DFT results

Formula	Case	Method	Remark	Result
subsurface interstitial P under the N-terminated ε-TaN(10-11) surface	1.2 P atoms/nm², most stable site 2.15 to 4.3 Å deep	rev-vdW-DF2	a host atom moved far off its site	h_P above the clean-surface top atomic plane -3.67 Å; closest phosphorus–nitrogen contact distance 1.76 Å; closest phosphorus–tantalum contact distance 2.31 Å; QTAIM charge of P 0.02 e
TiSi(210) slab with one P atom substituted at the Si site 3.4 Å below its Si/Ti-terminated surface	axes b < c < a	rev-vdW-DF2	-	h_P above the clean-surface top atomic plane -3.35 Å; off-center displacement of P 0.00 Å; closest phosphorus–silicon contact distance 2.42 Å; closest phosphorus–titanium contact distance 2.45 Å; QTAIM charge of P -1.64 e; maximum host-atom displacement 0.06 Å
the transition state for diffusion of P into the Al-terminated Al3Ti(110) surface	1.4 P atoms/nm², between its most stable site up to 2.15 Å deep and that 2.15 to 5 Å deep	rev-vdW-DF2	the saddle leads to a state with a displaced host atom	h_P above the clean-surface top atomic plane -3.49 Å; closest phosphorus–aluminum contact distance 2.24 Å; closest phosphorus–titanium contact distance 2.59 Å; QTAIM charge of P -2.58 e
TS geometry for migration of atomic phosphorus into the NiSi(111) surface terminated by both Ni and Si	axes b < a < c, 1.3 P atoms/nm², between its most stable site up to 2.15 Å deep and that 2.15 to 4.3 Å deep	rev-vdW-DF2	the saddle leads to a state with a displaced host atom	h_P above the clean-surface top atomic plane -3.87 Å; closest phosphorus–nickel contact distance 2.21 Å